Computed values

With PBE0-D3(BJ)//ωB97X-D3(BJ), we obtain for the pre-reaction complex for the gas-phase abstraction reaction Al(CH3)2Cl + Cl → Al(CH2)(CH3)Cl + HCl (in the doublet electronic state) (remark: not checked against measurements) an enthalpy change from the free reactants at 298 K of -192.6 kJ/mol.

With PBE0-D3(BJ)//ωB97X-D3(BJ), we obtain for the pre-reactive complex in the gas-phase reaction of MoOCl4 with Si(OOH)(OSiH3)3 to form MoO(OOSi(OSiH3)3)Cl3 and HCl (singlet; second reactant: a molecular model of a hydroperoxide; surface modeled: silica) (remark: not checked against measurements) an enthalpy change from the free reactants at 298 K of -54.7 kJ/mol.

Calculations on an intermediate minimum on the potential energy surface for the gas-phase ligand exchange ScCl3 + BH3 → ScHCl2 + BH2Cl (total spin 0, having both the existing and the new bonds) with PBE0-D3(BJ)//ωB97X-D3(BJ) (remark: not checked against measurements) yield an enthalpy change from the free reactants at 298 K of -127.5 kJ/mol.

With PW6B95-D3(BJ)//ωB97X-D3(BJ), we obtain for the product-side complex on the gas-phase ligand-exchange pathway from Al(CH3)2Cl + SiCl4 to Al(CH3)Cl2 + SiCl3CH3 (spin singlet) (remark: not checked against measurements) an enthalpy change from the free reactants at 298 K of -126.0 kJ/mol.

With r2SCAN-D4//ωB97X-D3(BJ), we obtain for the product-side complex on the gas-phase ligand-exchange pathway from CoCl2 + Al(CH3)3 to Co(CH3)Cl + Al(CH3)2Cl (spin-3/2 state) (remark: not checked against measurements) an enthalpy change from the free reactants at 298 K of -157.4 kJ/mol.

Calculations on the product complex of the gas-phase ligand exchange Ru(Me-amd)2(CO)2 + Al(CH3)3 → Ru(Me-amd)(CH3)(CO)2 + Al(Me-amd)(CH3)2 (singlet; Me-amd: N,N'-dimethylacetamidinate) with r2SCAN-D4//ωB97X-D3(BJ) (remark: not checked against measurements) yield an enthalpy change from the free reactants at 298 K of -179.8 kJ/mol.

Calculations on the product complex of the gas-phase reaction Mo(N(CH3)2)4 + HOSiH2OSiH2OH → Mo(OSiH2OSiH2OH)(N(CH3)2)3 + HN(CH3)2 (singlet; second reactant: a molecular model of a pair of neighbouring silanols; surface modeled: silica) with PW6B95-D3(BJ)//ωB97X-D3(BJ) (remark: not checked against measurements) yield an enthalpy change from the free reactants at 298 K of -100.4 kJ/mol.

Calculations on the pre-reaction complex for the gas-phase reaction NH3 + Si(O)(OSiH3)2 → Si(OH)(NH2)(OSiH3)2 (singlet; second reactant: a molecular model of a silanone, which is an Si=O; surface modeled: silica) with PW6B95-D3(BJ)//ωB97X-D3(BJ) (remark: not checked against measurements) yield an enthalpy change from the free reactants at 298 K of -131.6 kJ/mol.

With ωB97M-V//ωB97X-D3(BJ), we obtain for the exit-channel complex of the gas-phase InCl3 + SiH3 → InCl2 + SiH3Cl abstraction (in the doublet electronic state) (remark: not checked against measurements) an enthalpy change from the free reactants at 298 K of -130.1 kJ/mol.

With ωB97M-V//ωB97X-D3(BJ), we obtain for an intermediate of the gas-phase ligand exchange Co(acac)2 + AlH3 → CoH(acac) + AlH2(acac) (quartet, with both the old and the new bonds; acac: acetylacetonate) (remark: not checked against measurements) an enthalpy change from the free reactants at 298 K of -133.6 kJ/mol.

With PBE0-D3(BJ)//ωB97X-D3(BJ), we obtain for the reactant complex of the gas-phase ligand exchange Rh(acac)3 + AlH3 → RhH(acac)2 + AlH2(acac) (singlet; acac: acetylacetonate) (remark: not checked against measurements) an enthalpy change from the free reactants at 298 K of -92.2 kJ/mol.

With PBE0-D3(BJ)//ωB97X-D3(BJ), we obtain for the reactant complex of the gas-phase protolysis Al(CH3CH(CH3)O)(CH3)2 + HCl → Al(CH3)2Cl + CH3CH(CH3)OH (spin singlet) (remark: not checked against measurements) an enthalpy change from the free reactants at 298 K of -37.5 kJ/mol.

With PBE0-D3(BJ)//ωB97X-D3(BJ), we obtain for the product-side complex on the gas-phase ligand-exchange pathway from TaI5 + Al(CH3)3 to Ta(CH3)I4 + Al(CH3)2I (spin singlet) (remark: not checked against measurements) an enthalpy change from the free reactants at 298 K of -103.1 kJ/mol.

With PBE0-D3(BJ)//ωB97X-D3(BJ), we obtain for the product complex of the gas-phase ligand exchange ZrF4 + Al(CH3)2Cl → ZrClF3 + Al(CH3)2F (singlet) (remark: not checked against measurements) an enthalpy change from the free reactants at 298 K of -132.5 kJ/mol.

Calculations on the reactant complex for the gas-phase reaction of Si(CH3)3(OCH3) with B(OH)(OSiH3)2 to give Si(CH3)3(OB(OSiH3)2) and CH3OH (singlet; second reactant: a molecular model of boron's hydroxyl; surface modeled: silica) with PW6B95-D3(BJ)//ωB97X-D3(BJ) (remark: not checked against measurements) yield an enthalpy change from the free reactants at 298 K of -32.4 kJ/mol.

With PBE0-D3(BJ)//ωB97X-D3(BJ), we obtain for the reactant complex of the gas-phase abstraction Ir(MeCp)(cod) + H → Ir(cyclo[C(CH2)CHCHCHCH])(cod) + H2 (doublet; cod: 1,5-cyclooctadiene) (remark: not checked against measurements) an enthalpy change from the free reactants at 298 K of -0.8 kJ/mol.